Compound, Space group, System, Method, Remark, Result
Cd6S5Se, P-3m1, -, GGA-PBEsol, -, DOS near EF (about ±0.4 eV) 0.146 states/eV per atom; shear modulus (VRH average) 36.33 GPa; E_VRH 94.94 GPa; stiffness matrix element C11 127.9 GPa; stiffness matrix element C12 57.37 GPa; stiffness matrix element C13 60.09 GPa
Y3LuO, Pm-3m, -, rVV10, -, DOS near EF (about ±0.4 eV) 1.122 states/eV per atom
Zr2GaN, C2/m, -, GGA-PBEsol, -, DOS near EF (about ±0.4 eV) 0.373 states/eV per atom
Mg2CdIr9, Imm2, -, r²SCAN, -, DOS near EF (about ±0.4 eV) 0.559 states/eV per atom; highest zone-center phonon frequency of the computed cell 358.6 cm^-1; mixing enthalpy with respect to Imm2 MgIr3 and Imm2 CdIr3 -4.886 meV per atom
MnFePt4Ni4, P2/m, -, LDA, not the ground state, DOS near EF (about ±0.4 eV) 1.488 states/eV per atom; spin polarization near the Fermi level -17.61 %; maximum local spin moment 2.950 μ_B
Ga2Al3O8, C2/m, "(010) plane strained biaxially by +2%, remaining dimensions unchanged", GGA-PBEsol, -, DOS near EF (about ±0.4 eV) 0.414 states/eV per atom; energy relative to the unstrained structure 9.896 meV per atom; average of the two in-plane principal stresses (tension taken as positive) 7.641 GPa
CoSn2, Fm-3m, -, HSE, -, DOS near EF (about ±0.4 eV) 0.381 states/eV per atom
Sr2CaPd3Si6, C2/m, at the lattice parameters of Sr2CaNi3Si6, GGA-PBEsol, -, DOS near EF (about ±0.4 eV) 0.284 states/eV per atom